DFT results

## Li₁₄Zn₁₂N₁₃ [R3]
r2SCAN results
theoretical density: 4.76 g/cc
decomposition energy (negative if stable): 10 meV atom⁻¹
cohesive energy (E_coh): 3.00 eV atom⁻¹
density of states at the Fermi energy: 0.16 per eV per atom

## ZrRe2 [R-3m]
r2SCAN results
theoretical density: 14.77 g/cc
decomposition energy (negative if stable): 14 meV atom⁻¹
cohesive energy (E_coh): 7.32 eV atom⁻¹
density of states at the Fermi energy: 0.93 per eV per atom